First-principles data

Q: What does DD-PBE0 on HSE06 geometries give for Rh(i) in beta-trisilicon tetranitride (space group P6_3/m, hexagonal) (charge +2, spin 1/2, about Ci symmetry)?
A: The net spin on all the N atoms is 0.21 electrons, the net spin on all the Rh atoms is 0.78 electrons and the net spin on all the Si atoms is 0.00 electrons.

Q: What does DD-PBE0 on HSE06 geometries give for N on O's site next to a vacancy of Y in cubic Y2O3 (space group Ia-3) (charge -3, spin 1/2, on the Y site with 6 O at a mean 2.28 Å, about C1 symmetry)?
A: The net spin on all the N atoms is 0.91 electrons, the net spin on all the O atoms is 0.07 electrons and the net spin on all the Y atoms is 0.02 electrons.